First-principles data

According to r2SCAN ΔSCF on r2SCAN+rVV10 geometries, an I atom (in I2Si; bonded to Si; one of 2 alike) of the adsorbed product of the step O-H* + O-SiI3* → (O)2SiI2* + HI (earlier: SiI4 binds at O-H and loses I as HI) on am-SiO2 with a surface OH concentration of 4.1 per nm² (surface coverage 0.69 nm⁻²) (remark: not checked against measurements; one small patch, and a learned potential made the glass; the surface is metastable, as it has a lower form; the product may have lower forms) has an I 3d5/2 binding energy minus that of I bonded to Si in gaseous SiI4 of -0.28 eV, an initial-state term of ΔEB(I 3d5/2) relative to I attached to Si in SiI4 gas of -0.03 eV and a final-state relaxation contribution to the I 3d5/2 chemical shift from iodine bonded to silicon in the free SiI4 molecule of -0.25 eV.

At the PBEsol ΔSCF on r2SCAN+rVV10 geometries level, an I atom (in I3Sn; bonded to Sn) of the adsorbed product of the step O-H* + SnI4 → O-SnI3* + HI on hydroxylated wurtzite ZnO(0001), with 5.6 bridging OH per nm² (coverage 0.92 per nm²) (remark: not checked against measurements; the slab has an unscreened polarization field; the product may have lower forms; less sure, as electrons probably drifted into a level that the hole pulls down) shows an I 3d5/2 binding energy minus that of I bonded to Sn in gaseous SnI4 of -3.02 eV.

According to PBEsol ΔSCF on r2SCAN+rVV10 geometries, an I atom (bonded to 3 W of the surface; one of 4 alike) of reacted SiI4 (split into Si (on W) and 4 × I (on W)) on bare W(110) slab (surface coverage 0.88 nm⁻²) (remark: not checked against measurements; other products may be lower) has an I 3d5/2 BE shift (after adding the work function of the surface without adsorbates, reference: I attached to Si in SiI4 vapor) of -1.43 eV.

At the r2SCAN ΔSCF on r2SCAN+rVV10 geometries level, an I atom (bonded to 2 Hf of the surface) of reacted TiI4 (split into I3Ti (on Hf and O) and I (on Hf)) on clean m-HfO2(-111) (surface coverage 0.76 nm⁻²) (remark: not checked against measurements; other products may be lower) shows a core-level I 3d5/2 binding-energy shift (relative to I bonded to Ti in gaseous titanium tetraiodide) of -2.11 eV, an initial-state part of the I 3d5/2 shift (relative to I bonded to Ti in gaseous titanium tetraiodide) of -1.26 eV and a final-state (screening) part of the I 3d5/2 shift (relative to I bonded to Ti in gaseous titanium tetraiodide) of -0.85 eV.

At the PBEsol ΔSCF on r2SCAN+rVV10 geometries level, an I atom (bonded to H, and to 2 Mo of the surface) of intact adsorbed HI on bare Mo(110) slab (surface coverage 0.89 nm⁻²) (remark: not checked against measurements; at best metastable, as a reacted form is lower) shows an I 3d5/2 BE shift (after adding the work function of the surface without adsorbates, reference: I attached to H in HI vapor) of -1.88 eV.